Calculated properties

We ran PBEsol on the (10-10) surface of ThRhGa [P-62m, #189] (18.4 Å thick layer) and found that its surface energy is 1.64 J/m².

We ran PET-MAD-S 1.6+D3(BJ) (machine-learned potential) on the (100) surface of Ru2GeSi [P21] (14.3 Å film) and found that its surface energy is 2.41 J/m².

When the (010) surface of Li2CrO3 [Cc] (4.2 Å film) is calculated with LDA (remark: doubtful: it includes the strain energy of another functional's geometry), the surface energy is 1.55 J/m².

When the (001) surface of orthorhombic SrSnO3 [Pnma] (8.7 Å film) is calculated with rigid-ion Morse (force field), the surface energy is 1.70 J/m².